First-principles data

Cs4H2BrCl (P2/m); r2SCAN+SOC; valence-band spin splitting 0.00 meV; valence-band spin-splitting coefficient α 0.00 eV Å; CB spin splitting 0.00 meV; spin-splitting coefficient α_CB 0.00 eV Å